compound  space group  system  functional  remark  ionization potential (IP) [eV]
Sr2Hf3O8  C2/m  (110) surface, ending in O over O and Sr, from the bulk band edges  r²SCAN  -  6.14
(10-1) monoclinic Ba2 Cu2 S5 Th1 surface  C2/m, no. 12  terminated by half a plane of Cu over S and S, from the bulk band edges  HSE06  -  5.45
(210) cubic Mg3 Te4 Zn1 surface  P-43m, no. 215  terminated by half a plane of MgZn over Te, from the bulk band edges  HSE06  -  6.32
(041) orthorhombic F3 In1 Zn1 surface  Cmcm, no. 63  terminated by F over In, Zn, F and F, from the bulk band edges  HSE06  -  5.25
(100) monoclinic As1 F4 K1 O1 surface  P21/c, no. 14  terminated by K over F, from the bulk band edges  r²SCAN  -  7.80
(110) tetragonal Cr1 O6 Ta1 Ti1 surface  P42nm, no. 102  terminated by 3 O over Cr2Ti2Ta2O6, from the bulk band edges  r2SCAN+U  -  7.24
(0001) rhombohedral Er1 Na1 Se2 surface  R-3m, no. 166  terminated by half a plane of Na over Se, from the bulk band edges  r²SCAN  4f levels left out  3.22
NaP15  P-1  (1-10) surface, ending in half a plane of P over 2 P, 2 P, P, half a plane of P and 2 P, from the bulk band edges  HSE06  -  6.15
KAs4O6(N3)  P6/mmm  (10-10) surface, ending in half a plane of O over 2 As, from the bulk band edges  r²SCAN  -  5.11
wolframite-type InVO4  P2/c  (010) surface, ending in 2 O over In, from the bulk band edges  r²SCAN  -  7.04
Y7ScO12  C2/c  (110) surface, ending in YO2 over Y2O2, from the bulk band edges  r²SCAN  -  5.30
(100) rock salt CaO surface  -  terminated by CaO over CaO, from the bulk band edges  r²SCAN  -  4.40
ZnInAsTe  R3m  (01-18) surface, ending in half a plane of InAs over ZnTe, from the bulk band edges  r2SCAN+rVV10  -  5.22
(10-10) trigonal Ca3 S2 Se1 surface  P-3m1, no. 164  terminated by Ca (out of CaS) over S (out of CaS) and CaSe, from the bulk band edges  r²SCAN  -  3.03
(101) tetragonal Ag3 Cu1 In4 Te8 surface  P-4, no. 81  terminated by AgCu over 2 Te and Ag, from the bulk band edges  HSE06  -  5.37
(001) orthorhombic As1 La1 Te1 surface  Pnma, no. 62  terminated by LaTe over As, from the bulk band edges  r2SCAN+rVV10  -  4.08